Calculated properties

ωB97M-V//ωB97X-D3(BJ) gives gaseous Rh(NH2)⁺ (quartet, cation of: amidorhodium) (remark: the doublet is spin-contaminated, so the true gap may differ much) an electronic energy of the doublet relative to the quartet of 0.24 eV.
B2GP-PLYP-D3(BJ)//ωB97X-D3(BJ) gives gaseous Co(EtCp)⁺ (quartet, cation of: (ethylcyclopentadienyl)cobalt) (remark: the doublet is spin-contaminated, so the true gap may differ much) an electronic energy of the doublet relative to the quartet of 0.27 eV.